Simulation summary

- (001)-oriented silicon (2×1 surface, bare apart from the active site), band of the bend of SiH bonded to two Ge and Si (the lower in wavenumber of 2 such; one mode per cell) at the reacting site after the step SiH2* → SiH* + H* (bridging neighbouring atoms of two dimers in one row (Ge and Ge)), 2.4 nm² cell: r2SCAN+rVV10 (remark: the product may have lower forms) harmonic wavenumber 474 cm-1, harmonic wavenumber with D in place of H 342 cm-1
- OH-terminated α-cristobalite SiO2(101) with 4.9 single Si-OH groups per nm², band of the O-H stretch of weakly hydrogen-bonded OH bonded to Si (one mode per cell) at the reacting site before the step O-SiH2I* + H2O → O-SiH2(OH)* + HI (earlier: SiH2I2 binds at O-H and loses I as HI), 1.6 nm² cell: DFT-PBEsol (remark: such values missed their lab check in r2SCAN+rVV10) harmonic wavenumber 3508 cm-1
- (10-10)-oriented β-Si3N4 with 4.5 NH2 and 4.5 NH surface species per nm², band of the Si-C stretch of CH3 bonded to Si (mixed with the rock of CH3 bonded to Si; 3 modes per cell) at the reacting site after the step N-H* + SiMe3(NMe2) → N-SiMe3* + HNMe2, 1.3 nm² cell: r2SCAN+rVV10 (remark: such values missed their lab check in r2SCAN+rVV10; the product may have lower forms) harmonic wavenumber (intensity-weighted mean) 680 cm-1, harmonic wavenumber with D in place of H 598 cm-1
- amorphous InGaZnO4 surface carrying 6.9 × 10¹⁴ OH/cm², band of the antisymmetric Mo-O stretch of O bonded to Ga and Mo (mixed with the Ga-O stretch of O bonded to Ga and Mo; one mode per cell) at the reacting site after the step O-H* + O-MoO2Cl* → (O)2MoO2* + HCl (earlier: MoO2Cl2 binds at O-H and loses Cl as HCl), 1.2 nm² cell: rev-vdW-DF2 (remark: such values missed their lab check in r2SCAN+rVV10; one small patch, and a learned potential made the glass; the product may have lower forms) harmonic wavenumber 729 cm-1